r²SCAN ΔSCF on r²SCAN+rVV10 geometries predicts that an O atom (in C5H8O2; bonded to H and C; donating an H bond to O) of reacted acetylacetone (enol) (turned into C6H11O2 (with CH3 from the slab, on Si)) on α-cristobalite SiO2(101) with 2.4 OSiMe3 and 2.4 OH per nm² (coverage 0.61 per nm²) (remark: not checked against measurements; one of several forms of this termination; other products may be lower) has a core-level O 1s binding-energy shift (relative to O bonded to H and C in gaseous Hacac) of -1.44 eV, an initial-state part of the O 1s shift (relative to O bonded to H and C in gaseous Hacac) of -0.67 eV and a final-state (screening) part of the O 1s shift (relative to O bonded to H and C in gaseous Hacac) of -0.77 eV.
rev-vdW-DF2 predicts that CHCNCH* on Al/Ir-terminated IrAl(110) (remark: this method missed its lab check) has a formation energy w.r.t. CH4(g) + NH3(g) + H2(g) of 4.67 eV.
r²SCAN predicts that tetragonal CaCo2Si2 (I4/mmm) (remark: not checked against measurements) has a spin-summed Fermi surface area of 18.8 Å⁻², a Fermi velocity averaged over the Fermi surface of 5.66 ×10⁵ m/s and a DOS at E_F of 0.317 states/(eV atom).
ωB97M-V/SMD//B3LYP-D4 gives the breaking of the Si-N bond of the SiN_x model cluster Si(OH)F2-NHSiH3 by the HF/H3O⁺ pair in water (microsolvated by 3 additional H2O, c(preassociated etchant) = 1 mol/L, associative path) (remark: this method missed its lab check; ωB97M-V's Si-N barriers are far below those from measured etch rates) an activation free energy at 25 °C (largest rise from the reactants or any earlier minimum) of 47.1 kJ mol⁻¹ and a log10(k_Eyring/s⁻¹) per bond at 25 °C with 1 mol/L pre-associated etchant of 4.5.
r²SCAN+rVV10//rev-vdW-DF2 gives hydrogen loss from adsorbed C2H5 (C2H5* → C2H4* + H*) on the Ni/Si-terminated NiSi(010) slab with bulk axes b < a < c (remark: not checked against measurements) a surface reaction energy ΔE, each adsorbate in its own cell of -0.63 eV.
B3LYP-D4/C-PCM with no outer waters predicts that [Mg(SO4)(H2O)5] in aqueous solution (octahedral, singlet, ligand bound by 1 sulfuryl O; ligand, in any protonation state: sulfate) has a largest harmonic wavenumber of 3841 cm⁻¹.
r²SCAN gives an O atom (of a hydroxyl; neighbours Zn at 1.95 Å (which has 4 O), Zn at 2.07 Å (4 O), In at 2.35 Å (6 O); H at 0.969 Å; 0.97 Å from the defect) at interstitial H (charge +1; as a hydroxyl; nearest metals Zn at 2.4 Å, Zn at 2.5 Å, In at 2.7 Å, Ga at 3.5 Å and In at 3.6 Å) in amorphous InGaZnO4 of low density (5.24 g/cm³) (remark: such values missed their lab check; a learned potential made the glass) a ¹⁷O C_Q of -6.51 MHz and an electric field gradient asymmetry parameter of 0.31.
DD-r²SCAN gives Te_{O} in baddeleyite (zirconium dioxide) (O site in a shell of 4 Zr, mean radius 2.21 Å, charge states +6 and +5 with net moments of 0 μB and 1 μB respectively) (remark: it has rearranged away from the named sites; one charge is never the lowest (negative U); an unsure charge correction) a (6+/5+) charge transition level above the VBM of 1.78 eV and a (6+/5+) charge transition level below the CBM of 4.23 eV.
HSE06 ΔSCF on r²SCAN geometries gives an In atom (with a share of the trapped electrons; neighbours O at 2.05, 2.13, 2.23 and 2.33 Å; nearest metal In at 2.72 Å; 5.37 Å from the defect) at interstitial H (charge -1; as a hydroxyl; nearest metals Zn at 2.5 Å, Zn at 2.6 Å, Ga at 2.7 Å, In at 2.8 Å and Ga at 3.0 Å) in amorphous In-Ga-Zn oxide (In:Ga:Zn = 2:1:1) (remark: not checked against measurements; a learned potential made the glass; the structure isn't a minimum in HSE06; metals trap two of the electrons, and in HSE06 such forms are almost never as stable as charge +1; includes a lasting rearrangement of the glass; without the cell's charged background, about 0.2 eV higher per unit of positive charge) a XPS chemical shift ΔE_b of the In 3d level relative to its mean in the defect-free film of -0.25 eV.
r²SCAN predicts that a Zn atom (bonded to 5 O; 3.95 Å from the defect) at an O vacancy holding one H (charge +1; as H on metal; the missing O was bonded to 2 In and 2 Zn; nearest metals Zn at 2.0 Å, In at 2.2 Å, Zn at 2.2 Å, In at 2.3 Å and Ga at 3.7 Å) in amorphous In-Ga-Zn oxide (In:Ga:Zn = 5:1:6) (remark: not checked against measurements; a learned potential made the glass; without the cell's charged background, about 0.2 eV higher per unit of positive charge; with the core hole its sign may differ) has a Zn 1s BE shift (initial state only) vs. mean Zn BE of the defect-free film of 0.00 eV and an initial-state chemical shift of the Zn 1s XPS binding energy from the same atom's defect-free value of 0.01 eV.
harmonic transition-state theory on optB88-vdW//rev-vdW-DF2 predicts that Si3H8* → SiH3SiH2SiH2* + H* on C49 TiSi2(021) (Si-terminated, a < c < b setting) (remark: the same calculation in rev-vdW-DF2 missed its lab check on barriers; the barrier may be too low, as DFT didn't follow the whole path) has a log10(k_rev/s⁻¹) at 300 °C, per site at unit coverages of 4.8 and a log10 of the reaction probability per incident gas molecule at 300 °C of -0.1.
r²SCAN+rVV10 gives an inhibitor layer of butanal (bound by butanal + H* → C4H9O*) on H/Si(100)-(2×1) at one H per dimer atom (supercell area of 1.18 nm²) (remark: this method missed its lab check on layers' densities and losses; this layer may not form) a θ_sat, until sites run out or further molecules gain over 0.5 eV less than the first of 6.8 molecules per nm².
r²SCAN+rVV10 gives the etch step (*Si)SiH3 + *Ge-H → *Si + *Ge + SiH4(g) (SiH4 leaving, with a neighbour's H; once the site has reacted with 2 H2) on (100) surface of Si0.5Ge0.5 in the 2×1 reconstruction with one H at each end of every dimer (starting coordination of the Si site: 3 H at 1.48, 1.48, 1.49 Å + 1 Si at 2.35 Å, scissile bond 2.35 Å, A_cell = 1.22 nm²) (remark: this method missed its lab check on desorption; may include the relief of strain in an etched pit; one random arrangement of the alloy) a rxn energy (to sep. products) of 1.43 eV and an energy required to desorb the volatile reaction product of 0.25 eV.
transition-state theory on r²SCAN+rVV10 predicts that the reaction Co(CO)3(NO) → O* + C3CoNO3* on clean copper (111) surface (cell footprint 0.88 nm², gas pressure set to 10 Pa) (remark: this method missed its lab check on sticking probabilities; the product can fall back, so it assumes a further step that takes 1 s; with estimated vibrations) has a lg(r_net / s⁻¹) per site, competing pathways excluded, T = 150 °C of 4.1, a lg(r_net / s⁻¹) per site, competing pathways excluded, T = 250 °C of 3.5, a lg(r_net / s⁻¹) per site, competing pathways excluded, T = 350 °C of 2.8 and a lg(r_net / s⁻¹) per site, competing pathways excluded, T = 450 °C of 1.2.
optB88-vdW//r²SCAN+rVV10 gives bis(cyclopentadienyl)dihydridomolybdenum adsorbed on a full inhibitor layer of acetylacetone (enol) (bound by Hacac → C5H7O2* + ½ H2; 3.4 per nm²) on bare TiN(100) surface (supercell area of 1.78 nm²) (remark: not checked against measurements) an E_ads of the molecule (negative = bound) of -0.71 eV.
PBEsol ΔSCF on r²SCAN+rVV10 geometries predicts that a Cl atom (in ClSi; bonded to Si) of reacted SiH3Cl (split into ClSi (on Ir and O), 2 × H (on Ir) and OH (with O from the slab, with no bond to the surface)) on Ir(111)-(2×2) with 0.25 ML of O in fcc sites (areal coverage of 0.98 per square nanometer) (remark: its lab check passed, but had no case like this; other products may be lower) has a Cl 2p3/2 core-level binding energy relative to E_F (calibrated against one experimental peak) of 198.76 eV.
r²SCAN with a full core hole gives an O atom (neighbours In at 2.11 Å (which has 5 O), In at 2.30 Å (6 O), In at 2.31 Å (6 O), Zn at 2.45 Å (5 O)) in amorphous oxide of In and Zn in the atomic ratio 1:1 (defect-free, melt-quenched sample 2, broadened by 1 eV, energy scale aligned to the experimental peak of ZnO) (remark: not checked against measurements; a learned potential made the glass) an O K-edge absorption intensity at the top of peak 1 of 2 (as a cross section) of 0.99 Mb and a σ_abs at O K-edge peak 2 of 2 of 0.92 Mb.
a collision-limit estimate on PBE0-D3(BJ) gives the gas-phase reaction AlMe → Al + Me (remark: not checked against measurements) an upper-limit estimate of log10(k_∞ / s⁻¹) at T = 200 °C of -15.8, an upper-limit estimate of log10(k_∞ / s⁻¹) at T = 300 °C of -10.2 and an upper-limit estimate of log10(k_∞ / s⁻¹) at T = 400 °C of -6.3.
r²SCAN predicts that a Zn atom (bonded to 5 O at 2.00 to 2.25 Å) in amorphous In-Ga-Zn-O (In:Ga:Zn = 1:1:2) (no defects, quench #4) (remark: such values missed their lab check; a learned potential made the glass) has a C_Q(⁶⁷Zn) of -9.7 MHz and an electric field gradient asymmetry parameter of 0.74.
PBE0-D3(BJ) gives gaseous TaEt a Ta-L bond length (L bound through C) of 2.042 Å, a q(Ta) of the central atom, IAO of 0.21 e and a QTAIM atomic charge q(Ta) at the central atom of 0.43 e.
HSE06 predicts that an O vacancy with added 2 Cl near the interface of amorphous SiO2 on amorphous InGaZnO4 (model 2) (0.5 Å into the amorphous InGaZnO4 from interface 1) (remark: one site in one model; includes a wider rearrangement of the stack; not checked against measurements) has a binding energy against dissociation into 2 free Cl atoms (positive = bound), with charge 0 conserved of 6.63 eV.
LAK on r²SCAN geometries gives SiGe (F-43m) with P on 3.7% of the Ge sites (8.7×10²⁰ cm⁻³) (ordered alloy, periodic array of neutral dopants, at the undoped r2SCAN lattice, no spin-orbit coupling) (remark: not checked against measurements) a position of the L conduction-band minimum relative to E_c before doping of 0.451 eV and a change in L-valley energy upon doping, measured from the conduction band edge of -0.035 eV.
HSE06 gives P on O's site in WO3 (P21/c) (on the 4e site with 2 W neighbours at a mean 1.97 Å) (remark: this charge state isn't settled) a shortest P–O bond length, q = +3 of 1.66 Å, a displacement of P from the lattice site in charge state +3 of 1.60 Å, a shortest P–O bond length, q = +2 of 1.65 Å and a displacement of P from the lattice site in charge state +2 of 1.62 Å.
B2GP-PLYP-D3(BJ)//ωB97X-D3(BJ) predicts that the gas-phase dissociation Hf(O)H → HfH + O (remark: not checked against measurements) has a 0 K bond dissociation energy of 7.95 eV.
a mean-field microkinetic model on rev-vdW-DF2 (worse than guessing on published processes) gives Mo thermal ALD on the Mo(110) surface with Mo(acac)3 as the precursor and (CH3)3CNH2 as the co-reactant (doses: 10 Pa for 2 s then 100 Pa for 10 s, with 5 s purges, acac: acetylacetonate) (remark: this model missed its lab check; the precursor already loosens a ligand as it lands; the model has no sink for the precursor's carbon, so any that stays limits growth; no growth of Mo, with solid C favoured; that may be false, as this functional puts deposition too far uphill) a net GPC (Mo, 100 °C) of 0.00 atoms/nm², a net GPC (Mo, 200 °C) of 0.00 atoms/nm², a net GPC (Mo, 300 °C) of 0.00 atoms/nm² and a net GPC (Mo, 400 °C) of 0.00 atoms/nm².
one-shot HSE06 on r²SCAN+rVV10 orbitals and geometries gives a free-standing (100) film of 6 cation layers cut from antipolar orthorhombic (Pbca) HfO2 (indexed on a 10.0 × 5.2 × 5.0 Å cell, 1×2 cell, bare) (remark: this method missed its lab check; the k-mesh can miss a band edge) a bulk-referenced ionization potential (average of the two surfaces) of 8.73 eV.
r²SCAN+rVV10 predicts that the band of the twist of NH2 bonded to Al and N (mixed with the rock of NH2 bonded to Al and N; one mode per cell) at the reacting site after the step N2H4(g) → N2H3* + H* (at two bonded surface atoms (bare Al and bare N)) on clean AlN(10-10) (simulation cell of 1.2 nm²) (remark: not checked against measurements; the product may have lower forms) has an I_IR per cell (E ⊥ surface) of 0.0 km/mol.
a collision-limit estimate on CCSD(T)//PBE0-D3(BJ) predicts that the gas-phase reaction Cu(nacnac)(CO) → Cu(nacnac) + CO (nacnac: N,N'-dimethyl-2,4-pentanediiminato) (remark: not checked against measurements) has an upper-limit estimate of log10(k_∞ / s⁻¹) at T = 200 °C of 4.0, an upper-limit estimate of log10(k_∞ / s⁻¹) at T = 300 °C of 6.4 and an upper-limit estimate of log10(k_∞ / s⁻¹) at T = 400 °C of 8.1.
ωB97X-D3(BJ) gives the transition structure for formation of MoClF5 and SiH2ClF via gas-phase ligand exchange of MoF6 with SiH2Cl2 (on the singlet surface) a length of the developing silicon–fluorine bond of 1.79 Å and a MBO(Si···F) for the bond being formed of 0.60.
r²SCAN predicts that C (Fd-3m) (in shear on (001) along [100], other stresses relaxed) (remark: past the first instability in r2SCAN) has a frequency of the softest non-translational phonon mode in a small supercell under 31.5% shear strain (negative values denote imaginary modes) of 10.12 THz.
r²SCAN+rVV10//rev-vdW-DF2 gives SiH2Cl* -> SiHCl* + H* on IrSi(011) with Si termination, in the b < a < c setting (remark: not checked against measurements) a surface reaction energy ΔE, each adsorbate in its own cell of -0.36 eV.
r²SCAN with spin–orbit coupling + Boltzmann transport with a constant relaxation time predicts that cubic Zr3Hg (Pm-3n) (r²SCAN geometry) (remark: the same calculation in r2SCAN missed its lab check on Hall coefficients for a constant mean free path) has a low-field Hall coefficient R_0 at T = 295 K of 0.578 ×10⁻¹⁰ m³/C.